First-principles data

formula, system, functional, remark, result
H2 adsorbed on Mo(110) precovered with 5.3 Cl per nm², 1.12 nm² cell, rev-vdW-DF2, -, net Bader charge on the adsorbate -0.10 e; work function change on adsorption -0.02 eV; highest harmonic wavenumber of the adsorbate 2861 cm-1
TaCl5 adsorbed on bare Ru(0001), "coverage 0.99 per nm², intact", r²SCAN+rVV10, -, net Bader charge on the adsorbate -0.68 e; work function change on adsorption 0.31 eV
SiN(C(CH₃)(NCH(CH₃)₂))(CH(CH₃)₂)/Co(0001), -, rev-vdW-DF2, -, net Bader charge on the adsorbate 0.34 e; work function change on adsorption (one adsorbate per 1.33 nm²) -1.58 eV; highest harmonic wavenumber of the adsorbate 3144 cm-1
W(CO)₆ on clean Cu(111), "coverage 1.14 per nm², intact", r²SCAN+rVV10, "at best metastable, as a reacted form is lower in r2SCAN+rVV10", net Bader charge on the adsorbate -0.46 e; work function change on adsorption -0.18 eV
Ti(N(CH3)2) adsorbed on Si-terminated C54-TiSi2(111), -, rev-vdW-DF2, -, net Bader charge on the adsorbate 0.94 e; work function change on adsorption (one adsorbate per 1.36 nm²) -0.54 eV; highest harmonic wavenumber of the adsorbate 3015 cm-1
CH₃C(C)CH adsorbed on the Ir (111) facet, -, rev-vdW-DF2, -, net Bader charge on the adsorbate -0.45 e; work function change on adsorption (one adsorbate per 1.03 nm²) -0.79 eV; highest harmonic wavenumber of the adsorbate 3032 cm-1
"BH₃-adsorbed hydroxylated α-Al₂O₃ (0001) surface, 15.3 bridging OH groups/nm²", "coverage 0.73 per nm², intact", r²SCAN+rVV10, -, net Bader charge on the adsorbate -0.02 e; vacuum level shift on adsorption 0.63 eV
Si₅H₁₂ adsorbed on α-cristobalite SiO₂(101) with 4.9 × 10¹⁴ single silanols per cm², "coverage 0.61 per nm², intact", r²SCAN+rVV10, some Bader basins are ill defined, net Bader charge on the adsorbate 0.04 e
"atomic H adsorbed on fluorinated monoclinic HfO2(-111), with 18.3 F per nm²", coverage 0.76 per nm², r²SCAN+rVV10, "the surface is metastable, as it has a lower form; a bond of the surface opens", net Bader charge on the adsorbate 0.76 e; vacuum level shift on adsorption -0.21 eV; magnitude of the adsorbate's Hirshfeld spin moment 0.00 μB
"EtOH adsorbed on bare Si(100), with buckled dimers (p(2×2))", "coverage 0.85 per nm², intact", r²SCAN+rVV10, -, net Bader charge on the adsorbate -0.05 e; vacuum level shift on adsorption -0.91 eV
MoONCl₂ adsorbate on the mixed molybdenum/nitrogen termination of beta-Mo₂N(001), -, rev-vdW-DF2, -, net Bader charge on the adsorbate -1.69 e; work function change on adsorption (one adsorbate per 1.08 nm²) 0.70 eV; highest harmonic wavenumber of the adsorbate 772 cm-1
GaMe3 adsorbed on β-Si3N4(0001) with 6.0 OH and 6.0 NH per nm², "coverage 0.67 per nm², intact", r²SCAN+rVV10, "the surface is metastable, as it has a lower form", net Bader charge on the adsorbate -0.01 e; vacuum level shift on adsorption -0.10 eV